Calculated properties

MgCd2Zn3Se6 (space group P31m), -1.2% axial strain in the [1-100] direction by DFT (LDA) -> c-axis lattice parameter 6.745 Å, ρ_calc 5.337 g/cc, mean NN distance 2.451 Å, shortest Cd nearest-neighbour distance 2.565 Å, longest Cd bond length in the first coordination shell 2.594 Å, average lateral strain 0.385 %